Crystal & Space group & System & Method & Remark & Result \\
\hline
MnCaF5 & No. 15 & Cd_Ca, sublattice concentration 1/4 & DFT (PBEsol) & not the ground state & total spin magnetic moment of the cell 16 μB; highest spin magnetic moment among all atomic sites 3.312 μB \\
MoTa2 & No. 139 & (110) face, d_slab = 4.5 Å & DFT (PBEsol) & doubtful & density of states N(E) averaged over approximately EF ± 0.2 eV 1.274 states/eV per atom \\
La2OS2 & No. 36 & (010) face, d_slab = 15.3 Å & MVS & - & electron affinity (EA) 2.54 eV \\
NaAcTe2 & R-3m & - & N12-SX & - & calculated direct band gap 3.040 eV \\
Ir5Ca2B4 & No. 69 & V_Ir^0 (site 3 of 3), 44-atom host supercell, chemical potentials taken from the elemental phases & DFT (PBEsol) & - & ΔEf 3.19 eV \\
NiCu3O4 & No. 69 & - & r2SCAN+rVV10 & - & mean atomic volume 10.4 Å³ per atom \\
RhRu4Ti5 & No. 123 & - & DFT (r2SCAN) & - & density of states N(E) averaged over approximately EF ± 0.2 eV 0.394 states/eV per atom \\
W2C & No. 162 & - & WC & - & density of states N(E) averaged over approximately EF ± 0.4 eV 0.556 states/eV per atom \\
B3 BeSe & - & - & TASK & - & hole effective mass mh* harmonically averaged over directions 0.383 m0 \\
AsP5 & No. 8 & 2D slab, 3L & rev-vdW-DF2 & doubtful & electron affinity (EA) 4.71 eV \\
LaY3Hf2Zr2O14 & C2/m & - & LAK & doubtful: it includes the strain energy of another functional's geometry & ΔE_mix vs. R-3m LaY3Hf4O14 and R-3m LaY3Zr4O14 -0.081 meV/atom \\
Rh6SrSbAs3 & No. 187 & Sb_Rh^0 (11-fold site), 33-atom host supercell, chemical potentials taken from the elemental phases & SevenNet-l3i5 (machine-learned potential) & - & ΔEf 1.90 eV \\
In2Zn & No. 225 & - & DFT-LDA & doubtful & density of states N(E) averaged over approximately EF ± 0.4 eV 0.328 states/eV per atom \\
Al2Ag2Co & No. 160 & (11-20) face, d_slab = 7.0 Å & DFT (PBEsol) & - & specific surface energy 1.22 J/m² \\
GaY3O & No. 63 & - & optB88-vdW & - & density of states N(E) averaged over approximately EF ± 0.4 eV 0.753 states/eV per atom \\
Ga4BaO7 & No. 15 & N_O (site 3 of 4), sublattice concentration 1/14 & PBEsol+D3 & - & total spin magnetic moment of the cell 1 μB; highest spin magnetic moment among all atomic sites 0.787 μB \\